When Cu4BeZnGe2Se6Te2 in Pm (+0.8% biaxial strain in the (001) plane) is calculated with PET-OMat-S (machine-learned potential), the strain energy Es is 1.033 meV per atom and the mean in-plane stress (negative in compression) is 0.902 GPa.

When ScInTe2 in R-3m is calculated with r²SCAN, the θD^el is 212.7 K.

When C40 TiSi2 in P6222 (+1% uniaxial strain along [1-100]) is calculated with r²SCAN, the DOS near EF (about ±0.2 eV) is 0.372 states/eV per atom, the strain energy Es is 1.417 meV per atom and the σ (uniaxial, tension positive) is 3.131 GPa.

We ran HSE06+D3 on LiYBr4 in #10 (+2% [010] uniaxial strain) and found that its cell volume per atom is 30.6 Å³ per atom.

When MgAl10O16 in #160 (-0.8% [1-100] uniaxial strain) is calculated with r²SCAN, the strain energy Es is 0.674 meV per atom and the σ (uniaxial, tension positive) is -2.710 GPa.

When C7H8O2Te in #2 (external pressure of 2 GPa) is calculated with r²SCAN+D3(BJ), the electron effective mass is 1.73 m_e.

When Ir2CoPdSi2 in #156 is calculated with PET-OMat-S (machine-learned potential), the cell volume per atom is 13.4 Å³ per atom.

When Hf6ZrTiAs2 in P4/mmm is calculated with AM05 (remark: doubtful: it includes the strain energy of another functional's geometry), the formation energy from the elements is 0.14 eV atom⁻¹.

When PbGe3 in P-4m2 (+1% biaxial strain in the (110) plane, other dimensions held) is calculated with MGGAC, the theoretical VBM–CBM gap is 0.00 eV.

We ran GGA-PBEsol on Cu2Al5 in I4/mmm and found that its cell volume per atom is 14.6 Å³ per atom.

We ran r²SCAN-L on HfV2SiC4 in P3m1 and found that its DOS near EF (about ±0.2 eV) is 0.647 states/eV per atom.

We ran r²SCAN+rVV10 on Ca2Ag2ZnNi7 in #6 and found that its cell volume per atom is 13.9 Å³ per atom.